Calculated properties

* amorphous In-Ga oxide (In:Ga = 1:1), Ga atom (bonded to 5 O; 3.58 Å from the defect) at an O vacancy (charge +2; the missing O was bonded to 1 In and 3 Ga; nearest metals Ga at 2.2 Å, Ga at 2.3 Å, Ga at 2.3 Å, In at 2.7 Å and Ga at 3.0 Å): r2SCAN meta-GGA (remark: not checked against measurements; a learned potential made the glass; without the cell's charged background, about 0.2 eV higher per unit of positive charge; with the core hole its sign may differ) initial-state Ga 1s binding energy relative to the average for gallium in the defect-free film 0.19 eV, initial-state Ga 1s core-level binding energy shift relative to the same atom in the defect-free structure 0.30 eV
* amorphous gallium-zinc oxide (5:1 Ga:Zn), Ga atom (bonded to 4 O; 2.70 Å from the defect) at interstitial H (charge +1; as a hydroxyl; nearest metals Ga at 2.3 Å, Ga at 2.4 Å, Ga at 2.7 Å, Ga at 2.9 Å and Ga at 3.0 Å): r2SCAN meta-GGA (remark: not checked against measurements; a learned potential made the glass; without the cell's charged background, about 0.2 eV higher per unit of positive charge; with the core hole its sign may differ) initial-state Ga 1s binding energy relative to the average for gallium in the defect-free film 0.22 eV, initial-state Ga 1s core-level binding energy shift relative to the same atom in the defect-free structure -0.03 eV
* amorphous gallium-zinc oxide (1:2 Ga:Zn), Ga atom (bonded to 5 O; 3.76 Å from the defect) at an O vacancy (charge +2; the missing O was bonded to 4 Zn; nearest metals Zn at 1.9 Å, Zn at 2.1 Å, Zn at 2.4 Å, Zn at 3.0 Å and Zn at 3.3 Å): r2SCAN meta-GGA (remark: not checked against measurements; a learned potential made the glass; without the cell's charged background, about 0.2 eV higher per unit of positive charge; with the core hole its sign may differ) initial-state Ga 1s binding energy relative to the average for gallium in the defect-free film 0.11 eV, initial-state Ga 1s core-level binding energy shift relative to the same atom in the defect-free structure -0.07 eV
* amorphous indium-gallium oxide (1:5 In:Ga), Ga atom (bonded to 5 O; 2.42 Å from the defect) at interstitial H (charge -1; as a hydroxyl; nearest metals Ga at 2.2 Å, Ga at 2.4 Å, In at 2.7 Å, In at 3.0 Å and Ga at 3.2 Å): r2SCAN meta-GGA (remark: not checked against measurements; a learned potential made the glass; metals trap two of the electrons, and in HSE06 such forms are almost never as stable as charge +1; includes a lasting rearrangement of the glass; without the cell's charged background, about 0.2 eV higher per unit of positive charge; with the core hole its sign may differ) initial-state Ga 1s binding energy relative to the average for gallium in the defect-free film -0.03 eV, initial-state Ga 1s core-level binding energy shift relative to the same atom in the defect-free structure -0.03 eV
* amorphous gallium-zinc oxide (1:5 Ga:Zn), Ga atom (bonded to 4 O; 3.69 Å from the defect) at an O vacancy holding two H (charge 0; as two H on metals; the missing O was bonded to 1 Ga and 3 Zn; nearest metals Zn at 1.6 Å, Ga at 2.0 Å, Zn at 2.2 Å, Zn at 2.3 Å and Ga at 3.3 Å): r2SCAN meta-GGA (remark: not checked against measurements; a learned potential made the glass; with the core hole its sign may differ) initial-state Ga 1s binding energy relative to the average for gallium in the defect-free film 0.03 eV, initial-state Ga 1s core-level binding energy shift relative to the same atom in the defect-free structure -0.12 eV
* InGaZnO4 (amorphous, low density, 5.24 g/cm³), Ga atom (bonded to 5 O; 3.66 Å from the defect) at an O vacancy holding one H (charge -1; as H on metal; the missing O was bonded to 2 In and 1 Zn; nearest metals In at 1.5 Å, In at 1.8 Å, Zn at 2.1 Å, Ga at 3.3 Å and Zn at 3.5 Å): r2SCAN meta-GGA (remark: not checked against measurements; a learned potential made the glass; it may ionize in a larger cell; metals trap two of the electrons, and in HSE06 such forms are almost never as stable as charge +1; without the cell's charged background, about 0.2 eV higher per unit of positive charge; with the core hole its sign may differ) initial-state Ga 1s binding energy relative to the average for gallium in the defect-free film -0.49 eV, initial-state Ga 1s core-level binding energy shift relative to the same atom in the defect-free structure 0.08 eV
* amorphous In-Ga-Zn-O (In:Ga:Zn = 3:2:1), Ga atom (with a share of the trapped electrons; neighbours O at 1.88, 1.91 and 1.94 Å; nearest metal Ga at 2.38 Å; 1.73 Å from the defect) at an O vacancy holding one H (charge -1; as H on metal; the missing O was bonded to 2 In and 2 Ga; nearest metals Ga at 1.6 Å, Ga at 1.7 Å, In at 2.5 Å, In at 2.9 Å and In at 3.5 Å): r2SCAN meta-GGA (remark: not checked against measurements; a learned potential made the glass; metals trap two of the electrons, and in HSE06 such forms are almost never as stable as charge +1; includes a lasting rearrangement of the glass; without the cell's charged background, about 0.2 eV higher per unit of positive charge; with the core hole its sign may differ) initial-state Ga 1s binding energy relative to the average for gallium in the defect-free film 0.14 eV, initial-state Ga 1s core-level binding energy shift relative to the same atom in the defect-free structure -0.11 eV
* amorphous In-Ga-Zn-O (In:Ga:Zn = 2:1:1), Ga atom (with a share of the trapped electrons; neighbours O at 1.88, 1.91 and 2.06 Å; nearest metal In at 2.65 Å; 1.59 Å from the defect) at an O vacancy with one H 2.9 Å away (charge -1; as H on metal; the missing O was bonded to 2 In, 1 Ga and 1 Zn; the metals nearest to the vacant site are Ga at 1.6 Å, In at 1.9 Å, Zn at 2.3 Å, In at 2.3 Å and Zn at 3.0 Å): r2SCAN meta-GGA (remark: not checked against measurements; a learned potential made the glass; it may ionize in a larger cell; metals trap two of the electrons, and in HSE06 such forms are almost never as stable as charge +1; without the cell's charged background, about 0.2 eV higher per unit of positive charge; with the core hole its sign may differ) initial-state Ga 1s binding energy relative to the average for gallium in the defect-free film 0.20 eV, initial-state Ga 1s core-level binding energy shift relative to the same atom in the defect-free structure -0.13 eV
* amorphous In-Ga-Zn oxide (In:Ga:Zn = 1:4:1), Ga atom (bonded to 5 O; 3.84 Å from the defect) at an O vacancy holding one H (charge +1; as H on metal; the missing O was bonded to 1 In, 2 Ga and 1 Zn; nearest metals Ga at 1.8 Å, In at 2.3 Å, Ga at 2.8 Å, Zn at 2.9 Å and Zn at 3.2 Å): r2SCAN meta-GGA (remark: not checked against measurements; a learned potential made the glass; without the cell's charged background, about 0.2 eV higher per unit of positive charge; with the core hole its sign may differ) initial-state Ga 1s binding energy relative to the average for gallium in the defect-free film 0.24 eV, initial-state Ga 1s core-level binding energy shift relative to the same atom in the defect-free structure 0.21 eV
* amorphous In-Ga-Zn-O (In:Ga:Zn = 5:1:3), Ga atom (with a share of the trapped electrons; neighbours O at 1.88, 1.95 and 1.97 Å; nearest metal In at 2.64 Å; 4.63 Å from the defect) at interstitial H (charge -1; as a hydroxyl; nearest metals Zn at 2.6 Å, Zn at 2.6 Å, In at 2.6 Å, In at 2.6 Å and Ga at 2.7 Å): r2SCAN meta-GGA (remark: not checked against measurements; a learned potential made the glass; metals trap two of the electrons, and in HSE06 such forms are almost never as stable as charge +1; includes a lasting rearrangement of the glass; without the cell's charged background, about 0.2 eV higher per unit of positive charge; with the core hole its sign may differ) initial-state Ga 1s binding energy relative to the average for gallium in the defect-free film 0.58 eV, initial-state Ga 1s core-level binding energy shift relative to the same atom in the defect-free structure 0.10 eV
* amorphous gallium-zinc oxide (2:1 Ga:Zn), Ga atom (bonded to 4 O; 3.74 Å from the defect) at an O vacancy holding one H (charge +1; as H on metal; the missing O was bonded to 2 Ga and 1 Zn; nearest metals Ga at 2.1 Å, Zn at 2.4 Å, Ga at 2.5 Å, Ga at 2.6 Å and Zn at 3.2 Å): r2SCAN meta-GGA (remark: not checked against measurements; a learned potential made the glass; without the cell's charged background, about 0.2 eV higher per unit of positive charge; with the core hole its sign may differ) initial-state Ga 1s binding energy relative to the average for gallium in the defect-free film 0.74 eV, initial-state Ga 1s core-level binding energy shift relative to the same atom in the defect-free structure 0.29 eV
* amorphous indium-gallium oxide (2:1 In:Ga), Ga atom (bonded to 4 O; 3.11 Å from the defect) at interstitial H (charge -1; as H on metal; nearest metals Ga at 1.6 Å, In at 2.1 Å, Ga at 3.0 Å, Ga at 3.1 Å and Ga at 3.4 Å): r2SCAN meta-GGA (remark: not checked against measurements; a learned potential made the glass; usually not the lowest form at this charge; without the cell's charged background, about 0.2 eV higher per unit of positive charge; with the core hole its sign may differ) initial-state Ga 1s binding energy relative to the average for gallium in the defect-free film -0.09 eV, initial-state Ga 1s core-level binding energy shift relative to the same atom in the defect-free structure 0.08 eV